Simulation summary

CH2NH2(ads) → CH2(ads) + NH2(ads) on mixed-terminated (Al/Ru) RuAl(110) by RPBE//rev-vdW-DF2 (remark: not checked against measurements) => reaction energy (each species adsorbed separately) -0.21 eV
fluorinated (-111) facet of m-ZrO2 carrying 18.0 F per square nanometre, reaction Zr* + F* + HCl(g) → ZrCl* + HF(g) at a top Zr atom (originally bonded to 6 F; already out on the surface, 6.4 Å from its lattice site), in a rebuilt form of the surface, 1.33 nm² cell by rev-vdW-DF2//r²SCAN+rVV10 (remark: not checked against measurements; the surface has many rebuilt forms, and lower ones may exist; the surface is metastable, as it has a lower form) => reaction energy of the ligand's uptake 0.26 eV
bulk PdCl2 in Pnnm, etch reaction PdCl2(s) + THF(g) → PdCl2(THF)(g) by HSE06-D3(BJ)//r²SCAN+rVV10 (remark: only r2SCAN+rVV10 has a lab check's verdict) => overall reaction energy per atom removed 1.82 eV
V-doped 2H-MoTe2 (P63/mmc, 12.5% of Mo sites substituted, 1.6×10²¹ cm⁻³), bulk layered crystal, periodic array of neutral dopants, at the undoped r2SCAN+rVV10 lattice, no spin-orbit coupling by r²SCAN on r²SCAN+rVV10 geometries (remark: not checked against measurements) => shift of the valence band edge on doping (aligned at the host's cores) 0.152 eV, spectral weight kept by the valence band edge 79 %, share of the valence band edge on V 16 %, spin splitting of the valence band edge (minority minus majority) 0.212 eV, shift of the conduction band edge on doping (aligned at the host's cores) 0.055 eV, spectral weight kept by the conduction band edge 93 %